Computed values

Formula, Space group, Case, Theory, Result
MgBi2TiO6, R3, +1.6% biaxial strain parallel to (0001), PET-OMat-S (machine-learned potential), strain-induced change in total energy 5.627 meV atom⁻¹; ⟨σ_∥⟩ (tension positive) 4.244 GPa
RuCo7, Amm2, uniaxial strain ε = -1% along [010], DFT-PBE, mean density of states in a window of roughly ±0.2 eV centred on E_F 1.100 states/eV per atom; spin polarization near the Fermi level -27.89 %; largest local magnetic moment (spin contribution) 1.657 μB; strain-induced change in total energy 1.306 meV atom⁻¹; longitudinal stress in uniaxial tension (+) or compression (−) -3.396 GPa